epsilon-FeSi, P = 4 GPa by DFT (PBE) -> minimum optical phonon frequency ω_min at the Γ point (imaginary modes negative) 212.2 cm⁻¹
Cs3La3Si2Br4 (Cc) by DFT (PBE) -> minimum optical phonon frequency ω_min at the Γ point (imaginary modes negative) 21.88 cm⁻¹